DFT results

## BH2Cl* dissociation to BHCl* + H* at the (111) surface of nickel
harmonic transition-state theory on optB88-vdW//rev-vdW-DF2 results
remark: the same calculation in rev-vdW-DF2 missed its lab check on barriers
log10 of the forward rate coefficient in s⁻¹ at 200 °C: 12.2
log10 of the forward rate coefficient in s⁻¹ at 300 °C: 12.5
log10 of the forward rate coefficient in s⁻¹ at 400 °C: 12.7
300 °C reverse rate constant per site at unit coverages, log10(k/s⁻¹): 9.3
log10 of the probability of reaction per surface impingement from the gas at 300 °C: 0.0

## gaseous Pb(OH)4⁻, doublet, anion of: tetrahydroxolead
ωB97X-D3(BJ) results
zero-point vibrational energy: 1.358 eV